Crystal; Space group; System; Theory; Remark; Result
otherwise hydrogen-covered silicon (110) surface; -; "reaction GeH3* + H* → GeH2* + H2(g) (elimination from an adsorbed fragment; the group's H leaves with the other site's H) at two bonded surface atoms (Si-GeH3 and Si-H), slab model with a 1.25 nm² lateral cell"; rev-vdW-DF2//r2SCAN+rVV10; "not checked against measurements; may be too high, as the path was followed without spin"; "activation barrier 2.10 eV; energetic span δE, max(E_j − E_i) with state j after state i, desorption included 2.10 eV"
Al4Ca; I4/mmm; interstitial N; GGA-PBEsol; not checked against measurements; "defect formation energy relative to the lowest-energy N site at the Al-rich limit where a native defect becomes spontaneous 0.00 eV; defect formation energy relative to the lowest-energy N site at the Ca-rich limit where a native defect becomes spontaneous 0.04 eV; defect formation energy relative to the lowest-energy N site, with chemical potentials halfway between their extremes 0.00 eV"
cleavage of the Ir(NH3)–CO bond in gas-phase Ir(CO)(NH3); -; -; PBE0-D3(BJ)//ωB97X-D3(BJ); not checked against measurements; BDE at 0 K 3.67 eV
nitrogen incorporated in place of oxygen in an amorphous Ga-Zn-O network (Ga-to-Zn ratio of 5 to 1); -; at the oxygen site bound to gallium at 1.80 and 1.83 Å and to zinc at 2.03 Å before defect formation; HSE; "a learned potential made the glass; not checked against measurements, and a related check on crystals missed; a single hole may be bound too weakly; one site in one model"; effective U of the defect -0.12 eV
gas-phase dissociation CuCl(NCMe)⁻ → Cu(NCMe)⁻ (as loosely held pieces) + Cl; -; NCMe: acetonitrile; ωB97M-V//ωB97X-D3(BJ); not checked against measurements; dissociation energy D_0 4.34 eV
the gas-phase reaction MoO2Cl2 → MoO2Cl + Cl; -; -; a collision-limit estimate on PBE0-D3(BJ) with Lindemann falloff; not checked against measurements; log10 of an upper bound on the rate constant in s⁻¹ at 300 °C, in 100 Pa of N2 -21.3
gaseous InCl2(OtBu); -; name: (tert-butoxo)dichloroindium; binary-encounter-Bethe (BEB) theory on Hartree-Fock orbitals with an ωB97M-V threshold; not checked against measurements; "Maxwellian-averaged ionization rate coefficient at an electron temperature of 2 eV 2.7e-16 m³/s; Maxwellian-averaged ionization rate coefficient at an electron temperature of 3 eV 2.8e-15 m³/s; Maxwellian-averaged ionization rate coefficient at an electron temperature of 5 eV 2.2e-14 m³/s; Maxwellian-averaged ionization rate coefficient at an electron temperature of 10 eV 1.3e-13 m³/s"
interstitial O near the interface of amorphous HfO2 on amorphous In3GaZn2O8; -; 0.4 Å into the amorphous In3GaZn2O8 from interface 1, bonded to 1 Hf + 1 O + 2 Zn at charge 0, bonded to 2 In + 2 Zn at charge -2, Fermi level at the VBM of amorphous In3GaZn2O8, against O2 molecules; r²SCAN; "one site in one model; not checked against measurements"; ΔH_f (q = 0) 0.80 eV
amorphous SiO2 with an areal OH density of 4.1 groups/nm²; -; "reaction O-H* + O-InMe2* → (O)2InMe* + CH4 (later ligand exchange; following O-H* + InMe3 → O-InMe2* + CH4; the grafted In is bonded to one O of the surface), slab model with a 1.45 nm² lateral cell"; HSE06-D3(BJ)//r2SCAN+rVV10; "not checked against measurements; includes a rearrangement after desorption; one patch of a glass that a learned potential made"; energy of desorption of the gaseous product -0.14 eV
Ti(NEtMe)4 adsorbed on bare C54-TiSi2(001); -; not dissociated, surface concentration 0.64E14 cm-2; rev-vdW-DF2; "partly dissociated, with a bond stretched by over 18%; the thin slab distorts; the surface is metastable, as it has a lower form; at best metastable, as a reacted form is lower in r2SCAN+rVV10; a bond of the surface opens"; shortest N(adsorbate)-Ti(surface) bond length 2.09 Å
the gas-phase dissociative ionization e⁻ + BClBr2 → BClBr + Br⁺ + 2 e⁻; -; -; r2SCAN-D4//ωB97X-D3(BJ); not checked against measurements; thermochemical reaction threshold ΔE(0 K) 15.96 eV
cubic boron arsenide; -; interstitial chlorine, in the lowest-lying minimum on its diffusion path; GGA-PBEsol; not checked against measurements; "lowest eigenvalue of the elastic dipole tensor in charge state +1, with the Fermi level at the VBM (positive for lattice expansion) 8.1 eV; intermediate principal double-force moment of the defect (elastic dipole, positive = expansive), charge +1, Fermi level at the top of the valence band 11.5 eV; largest principal value of the elastic dipole tensor in charge state +1 with the Fermi level at the VBM (positive for lattice expansion) 41.2 eV"
B2 PdCu; -; -; r2SCAN + spin-orbit coupling; not checked against measurements; squared free-carrier (Drude) plasma energy 33.5 eV²
interstitial N2 molecule in a-InGaZnO of composition In:Ga:Zn = 2:3:1; -; E_F at the CBM, relative to N2 gas; r²SCAN; "a learned potential made the glass; not checked against measurements; without dispersion"; site-to-site standard deviation of the formation energy E_f in the 0 charge state (sites beside voids) 0.43 eV
thermal ALD of NiSi on Ni/Si-terminated NiSi(111) from Ni(dmap)2, then SiHCl3, then H2; -; doses: 10 Pa for 2 s then 100 Pa for 10 s then 100 Pa for 10 s, with 5 s purges, dmap: 1-dimethylamino-2-propoxide; a mean-field microkinetic model on rev-vdW-DF2 (worse than guessing on published processes); "this model missed its lab check; the precursor already loosens a ligand as it lands; the model has no sink for the precursor's carbon, so any that stays limits growth; saturation is unsure, as dense layers rebuild the surface; self-limited growth, off the film's composition"; "net areal density of Ni atoms added per cycle at 400 °C 3.5 atoms/nm²; net areal density of Si atoms added per cycle at 400 °C 0.00 atoms/nm²"
zincblende GaN with 50% Er cation substitution; -; zero external stress, random alloy modelled by one Ga24Er24N48 SQS; HSE06 on r2SCAN+rVV10 geometries; "not checked against measurements; 4f levels left out"; "valence band offset relative to the wurtzite phase (anion-aligned) -0.07 eV; conduction-band offset relative to the wurtzite phase, aligned at the anions -0.19 eV"
Pt3Ti; Pm-3m, No. 221; shear displacement of 1/2[1-10] across the (111) slip plane, cut between adjacent atomic planes with a spacing of 2.26 Å; PBEsol on r2SCAN geometries; not checked against measurements; unstable SFE with both in-plane and out-of-plane relaxation 725 mJ/m²
clean (0001) surface of hexagonal La2O3; -; "Cl atom (in Cl3Hf; bonded to Hf, and to La of the surface) of the adsorbed product of the step HfCl4 → HfCl3* + Cl*, 0.83 nm⁻² coverage"; r2SCAN ΔSCF on r2SCAN+rVV10 geometries; "not checked against measurements; the product may have lower forms"; Cl 2p3/2 initial-state shift vs. Hf-bound Cl in HfCl4(g) -1.57 eV
the reaction CH2CCCHCHCH* + O* → CH2CCCHCHC* + OH* on Rh(211); -; -; rev-vdW-DF2; not checked against measurements; reaction energy with each species adsorbed separately -0.43 eV
one N atom replacing one O atom in a-InGaZnO4 cooled at a rate of 270 K ps⁻¹; -; -; HISS; "a learned potential made the glass; not checked against measurements, and a related check on crystals missed; a single hole may be bound too weakly"; "σ of ε(+1/0) over sites 0.41 eV; σ of ε(0/-1) over sites 0.46 eV; intersite standard deviation of the height of the (+1/0) level above the top of the valence band 0.43 eV; intersite standard deviation of the height of the (0/-1) level above the top of the valence band 0.45 eV"
polar orthorhombic (Pca21) ZrO2 with Sm on 18.8% of the cation sites and compensating vacancies on 4.69% of the O sites; -; stress-free, one quasi-random Zr26Sm6O61 cell; HSE; "not checked against measurements; the polar phase is strongly distorted"; "lattice constant a 5.276 Å; lattice constant b 5.155 Å; unit-cell dimension along the c axis 5.184 Å"
pair of neutral Li and Mo atoms in vacuum; -; most stable electronic state found, E = 0 for the dissociated atoms; scalar-relativistic ωB97M-V; not checked against measurements; two-body interaction energy at 2.4 Å separation -0.972 eV
non-crystalline In-Zn oxide of metal composition In:Zn = 1:3; -; "O atom (neighbours Zn at 1.89 Å (which has 4 O), Zn at 2.07 Å (5 O), In at 2.10 Å (6 O), In at 2.42 Å (6 O); 2.61 Å from the defect) at interstitial H (charge -1; as H on metal; nearest metals Zn at 1.6 Å, Zn at 1.9 Å, In at 2.9 Å, Zn at 3.0 Å and Zn at 3.0 Å)"; HSE06 ΔSCF on r2SCAN geometries; "not checked against measurements; a learned potential made the glass; usually not the lowest form at this charge; without the cell's charged background, about 0.2 eV higher per unit of positive charge"; E_B(O 1s) − ⟨E_B(O 1s, defect-free film)⟩ -0.75 eV
one Cu adatom on freestanding perfect h-BN monolayer with the in-plane lattice expanded by 6% biaxially; -; -; RPBE on r2SCAN+rVV10 geometries; not checked against measurements; permeation barrier across the sheet, referenced to the landing site 4.38 eV
gas-phase insertion MoH2Cp2 + SiCl2 → MoH(SiHCl2)Cp2; -; -; ωB97M-V//ωB97X-D3(BJ); "this method missed its lab check on activation energies; part of the path wasn't followed, so the barrier may be higher"; H(TS) − ΣH(isolated reactants) at 298 K for the singlet path 19.5 kJ mol⁻¹
zirconium solute at the Σ3[1-10](112) symmetrical tilt grain boundary in body-centered cubic molybdenum; -; X_Mo substitutional at the GB, distance to GB plane 1.4 Å, one X atom per 0.73 nm²; r²SCAN; this method missed its lab check; ΔE_seg (bulk Mo substitutional reference, negative = exothermic segregation) 0.04 eV
F on O's site in amorphous In-Ga-Zn oxide (In:Ga:Zn = 5:1:6); -; at an O site originally bonded to Zn at 2.02 Å, Zn at 2.03 Å, In at 2.17 Å, In at 2.19 Å; HISS; "a learned potential made the glass; not checked against measurements; one site in one model"; (+/-) CTL below the CBM -0.35 eV
an O vacancy holding two H in amorphous In-Ga-Zn oxide (In:Ga:Zn = 1:3:6); -; mean over sites; DD-PBE0 + transition-state theory with r2SCAN prefactors; "a learned potential made the glass; not checked against measurements; a larger cell would probably lower r2SCAN's barrier at some sites"; "decimal logarithm of the per-second rate of the lowest-barrier step from two metal-bonded H to H2 at 100 °C, charge 0 -4.9; decimal logarithm of the per-second rate of the lowest-barrier step from two metal-bonded H to H2 at 250 °C, charge 0 0.3; decimal logarithm of the per-second rate of the lowest-barrier step from two metal-bonded H to H2 at 400 °C, charge 0 3.2"
BP; F-43m; slip by 1/2[1-10] on (111), in the glide set; PBEsol on r2SCAN geometries; not checked against measurements; γ_usf with in-plane atomic positions held fixed and relaxation along the plane normal 7091 mJ/m²
(105)[010] symmetric tilt grain boundary in WSi2 with the C11b structure; -; -; GGA-PBEsol; not checked against measurements; interfacial work of separation 3.82 J m-2
the gas-phase dissociation SnH3(SMe)⁻ → SnH2(SMe)⁻ + H; -; -; ωB97M-V//ωB97X-D3(BJ); not checked against measurements; dissociation energy D_0 1.02 eV
surface reaction Rh(cyclo[CCHCHCHCH])(CO)2(ads) → Rh(CO)2(ads) + cyclo[CCHCHCHCH](ads) on RhAl(110) with Al/Rh termination; -; -; r2SCAN+rVV10//rev-vdW-DF2; "the same calculation in rev-vdW-DF2 missed its lab check; the barrier may be too low, as DFT didn't follow the whole path"; energy barrier for the surface reaction from the adsorbed initial state 1.45 eV